First-principles data

Formula, Space group, Case, Theory, Remark, Result, experiment
substitutional nitrogen impurity (N_O) in an amorphous oxide of Ga and Zn in the atomic ratio 2:1, -, "at an O site originally bonded to Ga at 1.85 Å, Ga at 1.92 Å, Zn at 2.20 Å, Zn at 2.24 Å", r2SCAN meta-GGA, "a learned potential made the glass; not checked against measurements, and a related check on crystals missed; a single hole may be bound too weakly; one site in one model; may include the glass's own relaxation", transition level below conduction band (+1/0) 1.44 eV; transition level below conduction band (0/-1) 1.02 eV; transition level above valence band (+1/0) 0.60 eV; transition level above valence band (0/-1) 1.02 eV, -
WF⁻ + Cl dissociation channel of isolated WFCl⁻, -, -, ωB97M-V//ωB97X-D3(BJ), not checked against measurements; a ground state's spin is unsure, dissociation energy at 0 K 5.25 eV, -
beta-Si3N4, P63/m, "Ta on Si's site, charge 0, spin 1/2, about Cs symmetry, nucleus: N with 2 Si at 1.69 to 1.71 Å and 1 Ta at 1.94 Å, 1.94 Å from the atom with the most spin, mean of 2 alike", HSE06 hybrid DFT, -, isotropic ¹⁴N hyperfine coupling a -1.78 MHz; axial ¹⁴N hyperfine coupling b (A∥ = a + 2b) 1.13 MHz; quadrupole coupling eQVzz/h of ¹⁴N 1.11 MHz; field-gradient asymmetry η 0.17; net spin on the atom (in its Voronoi cell) 0.038 electrons; net s spin on the atom (in its PAW sphere) -0.001 electrons, -
gaseous hafnium tetrafluoride (HfF4), -, "Hf atom (bonded to 4 F), isolated molecule", RPBE ΔSCF on r2SCAN+rVV10 geometries, "its lab check passed, but lacked some of these elements; less sure for a transition metal in a compound", core-level Hf 4f7/2 binding-energy shift (relative to Hf bonded to 4 Cl in gaseous HfCl4) 0.89 eV, -
gas-phase electron-impact dissociative ionization SbFBr + e⁻ → Br⁺ + SbF + 2e⁻, -, -, PBE0-D3(BJ)//ωB97X-D3(BJ), not checked against measurements, thermochemical threshold energy at 0 K 14.60 eV, -
zinc-blende indium antimonide, "F-43m, cubic", germanium at the antimony position, HSE06 + a hydrogenic model with r2SCAN's band mass, "an unsure finite-size correction; spin-orbit coupling matters here, and is left out; this method missed its lab check", transition level above valence band (0/-1) 0.02 eV; transition level below conduction band (0/-1) 0.35 eV, "InSb (F-43m): defect level above the valence band 9.25 meV (for Ge, acceptor, Sb site, far-infrared absorption)"
amorphous InGaZnO_x (In/Ga/Zn molar ratio 4/2/3), -, "O atom (bonded to 1 In, 1 Ga and 2 Zn at 1.92 to 2.10 Å), defect-free, quenched sample 5", r2SCAN meta-GGA, "such values missed their lab check; a learned potential made the glass; the sign means little, as η is near 1", quadrupole coupling C_Q of ¹⁷O 1.45 MHz; field-gradient asymmetry η 0.94, -
"H2O(ads) on Si0.5Ge0.5(100)-(2×1)-H, with two H per dimer, one on each atom", -, "coverage 0.82 per nm², intact", HSE06-D3//r2SCAN+rVV10, not checked against measurements; one random arrangement of the alloy, adsorption energy (negative if bound) -0.24 eV, -
hydrogen-terminated germanium (110) with one Ge-H bond per top-layer atom, -, "etch step (*Ge)(*GeH)GeF2 + HF(g) + H2O(g) → (*Ge)GeF3 + *GeH2 + H2O(g) (HF breaking the Ge-Ge chain bond, with H2O as the proton's relay; once the site has reacted with 1 HF), 1.36 nm² cell", HSE06-D3(BJ)//r2SCAN+rVV10, not checked against measurements, "co-adsorption energy of both molecules before reaction (negative if bound) -0.88 eV; reaction energy (from the separated reactants to the separated products) 0.20 eV; reaction energy (from the separated reactants to the adsorbed products, before desorption) -0.05 eV; desorption energy of the gaseous product 0.25 eV", -
amorphous Al3O3N, -, "one H2 molecule, at one cell's lowest site, centred 2.21 Å from the nearest atom of the undisturbed glass, closest contact H to O 2.04 Å", r2SCAN on r2SCAN+rVV10 geometries, "not checked against measurements; a learned potential made the glass; for the intact gas, which may also react with the glass", "solution energy (from the free gas, negative if bound) 0.71 eV", -
gas-phase reaction Mn(dmp)2 → Mn(dmp) + dmp, -, dmp: 3-dimethylaminopropyl, PBE0-D3(BJ), -, Mn-C distance to the leaving ligand in the reactant 2.128 Å; Mn-N distance to the leaving ligand in the reactant 2.325 Å; total Wiberg-Mayer bond order to the leaving ligand 0.65; Bader charge on the leaving ligand in the reactant -0.60 e; electronic dissociation energy to unrelaxed fragments 358 kJ/mol, -
gas-phase reaction PH2Me → PH + CH4, -, -, CCSD(T)//PBE0-D3(BJ), not checked against measurements, reaction enthalpy at 298 K 176.0 kJ/mol, -